[r²SCAN+rVV10 shifted to the HSE06 gap] ordered Cs₀.₈Rb₀.₂I in Immm: threshold energy for direct absorption of 1 per micrometer = 4.97 eV, calculated onset energy in excess of the band gap Eg = 0.02 eV, threshold energy for direct absorption of 10 per micrometer = 5.43 eV, α at 589 nm (direct transitions only) = 0.00 per μm, ideal solar cell efficiency for a 0.5 μm thick absorber with direct absorption only = 0.0 %
[r²SCAN+rVV10 shifted to the HSE06 gap] Ac2SiBr2 in P-3m1: long-wavelength refractive index = 3.08, high-frequency dielectric constant = 9.52, index of refraction at 589 nm = 2.52, Δn(λ → ∞) = 0.642, Δn(589 nm) = 0.851, threshold energy for direct absorption of 1 per micrometer = 0.88 eV
[r²SCAN+U] Li₂PbCuF₈ (lithium lead copper fluoride) in Cmmm: absolute local spin moment on Cu including SOC = 0.80 μ_B
[r²SCAN shifted to the HSE06 gap + spin-orbit coupling] CsK₂TlI₄ (cesium potassium thallium iodide) in P2/m: threshold energy for direct absorption of 1 per micrometer = 3.84 eV, calculated onset energy in excess of the band gap Eg = 0.04 eV, threshold energy for direct absorption of 10 per micrometer = 4.02 eV, α at 589 nm (direct transitions only) = 0.00 per μm, ideal solar cell efficiency for a 0.5 μm thick absorber with direct absorption only = 0.2 %
[r²SCAN+rVV10] Sr₅IrSnN₂ (strontium iridium tin nitride) in P4/mmm: B0 = 52 GPa
[DFT (r2SCAN)] Sr₂La₃Si₇ (strontium lanthanum silicide) in P6̄2m: 400–700 nm absorption cross section per volume of a sphere in water in the small-particle limit = 16 μm²/μm³, 700–1350 nm absorption cross section per volume of a sphere in water in the small-particle limit = 6.0 μm²/μm³
[DFT (r2SCAN)] Ni4AuGa in C2/m: n(Ga 4p) per atom summed over filled states = 2.6, occupied Ga 4p band centre relative to EF = -4.44 eV
[DFT (r2SCAN)] Tl₃Tm₂ScS₆ (thallium thulium scandium sulfide) in C2/m (remark: 4f levels left out): ΔE_hull = 4 meV/atom, calculated density = 6.66 g cm⁻³, SOC-corrected formation energy = -1.650 eV atom⁻¹